The (1 0 0) facet of tetragonal BaCoSi (P4/nmm, #129) (7.8 Å thick layer) was studied in r²SCAN+rVV10, where its near-Fermi-level density of states (DOS, window half-width ≈ 0.2 eV) equals 0.630 states/eV per atom, its DOS spin polarization near E_F equals 4.84 % and its highest spin magnetic moment among all atomic sites equals 0.307 μB.
Within r²SCAN+rVV10, the (11-20) facet of rhombohedral Hf3NbN4 (R-3m, #166) (7.9 Å thick layer) is found to have a near-Fermi-level density of states (DOS, window half-width ≈ 0.2 eV) of 0.512 states/eV per atom.
Within hybrid DFT (HSE06), tetragonal La2Ni2Ag (P4/mbm, #127) is found to have a near-Fermi-level density of states (DOS, window half-width ≈ 0.2 eV) of 0.542 states/eV per atom.
Within HSEsol, the (11-20) facet of rhombohedral LaAu4AgGa2 (R-3m, #166) (4.4 Å thick layer) (remark: doubtful) is found to have a near-Fermi-level density of states (DOS, window half-width ≈ 0.2 eV) of 0.545 states/eV per atom.
Within vdW-DF3-opt2, the (010) surface of Pd5Ag (Cmmm) (17.6 Å film) (remark: doubtful) is found to have a near-Fermi-level density of states (DOS, window half-width ≈ 0.2 eV) of 1.507 states/eV per atom.
The (010) surface of ZrAuAl2 (Cmcm) (15.3 Å film) was studied in DFT-PBEsol, where its near-Fermi-level density of states (DOS, window half-width ≈ 0.2 eV) equals 0.644 states/eV per atom.
The (0 0 1) facet of tetragonal AuCu2 (I41/amd, #141) (5.7 Å thick layer) was studied in optB86b-vdW, where its near-Fermi-level density of states (DOS, window half-width ≈ 0.2 eV) equals 0.329 states/eV per atom.
Within DFT-PBEsol, hexagonal Hf3O (P6322, #182) is found to have a near-Fermi-level density of states (DOS, window half-width ≈ 0.2 eV) of 0.553 states/eV per atom.
The (100) surface of RhAu3Cu4 (C2/m) (10.0 Å film) was studied in N12, where its near-Fermi-level density of states (DOS, window half-width ≈ 0.2 eV) equals 0.358 states/eV per atom.
The (0001) facet of hexagonal NbIr3 (P63/mmc, #194) (8.9 Å thick layer) was studied in DFT (r2SCAN), where its near-Fermi-level density of states (DOS, window half-width ≈ 0.2 eV) equals 0.696 states/eV per atom.
The (10-10) facet of rhombohedral In5Bi (R32, #155) (9.9 Å thick layer) was studied in DFT-PBEsol (remark: doubtful: the cells may differ in a second way, such as a distortion that only some of them made, so their differences needn't come from the stated change), where its near-Fermi-level density of states (DOS, window half-width ≈ 0.2 eV) equals 0.389 states/eV per atom.
Within r²SCAN+D3(BJ)+SOC, the (0 0 1) facet of monoclinic Mg5YAg6 (P2/m, #10) (7.1 Å thick layer) (remark: doubtful) is found to have a near-Fermi-level density of states (DOS, window half-width ≈ 0.2 eV) of 0.551 states/eV per atom.